First-principles data

With GGA-PBEsol, we obtain for the band of the O-H stretch of weakly hydrogen-bonded OH bonded to Hf and Si (one mode per cell) at the reacting site after the step O-H* + O-Hf(OMe)3* → (O)2Hf(OMe)2* + MeOH (earlier: Hf(OMe)4 monomer binds at O-H and loses OMe as MeOH) on a-SiO<sub>2</sub> terminated by OH at an areal density of 4.1 nm⁻² (cell area 1.5 nm²) (remark: not checked against measurements; one small patch, and a learned potential made the glass; the product may have lower forms; rough, from few k-points) an infrared intensity (per cell, summed over both in-plane directions) of 250 km/mol.